DFT results

Compound  Symmetry  Case  Functional  Phonon-limited resistivity at 300 K [μΩ cm]
orthorhombic NbMo₂  No. 67  -  GGA-PBEsol  7.3
orthorhombic Ta₂Nb₂CN₃  No. 25  -  r²SCAN  38.4
tetragonal Pt₂CdAl  No. 123  cell parameters taken from Pt₂CdZn  r²SCAN  5.8
hexagonal TiZn₃  No. 194  -  GGA-PBEsol  31.7
SrNiCuZn  R3m  -  r²SCAN  11.9
BaIr2B2  Fddd  -  GGA-PBEsol  33.8
Hf2PdN  R-3m  -  r²SCAN  36.0
Sc2ZrS4  Cmmm  -  r²SCAN  48.4
tetragonal ScRu₂P₂  No. 139  -  r²SCAN  20.8
orthorhombic BaPd₂Al  No. 59  -  r²SCAN  16.0
tetragonal TaMoCo₆  No. 123  -  r²SCAN  14.9
trigonal ZrTaC₂  No. 164  -  GGA-PBEsol  29.8